First-principles data

orthorhombic BaAu$_{2}$GeSe$_{4}$ (No. 23) by r2SCAN+rVV10 → NN Ge–Se separation 2.38 Å, NN Au–Se separation 2.45 Å, NN Ba–Se separation 3.38 Å
tetragonal Cu$_{2}$HgSiS$_{4}$ (No. 121) by r2SCAN → NN Si–S separation 2.15 Å, NN Cu–S separation 2.30 Å, NN Hg–S separation 2.57 Å
A-lanthanum oxide by r2SCAN → NN La–O separation 2.37 Å
BaPdF4 (I4/mcm) by r2SCAN → NN Pd–F separation 1.98 Å, NN Ba–F separation 2.67 Å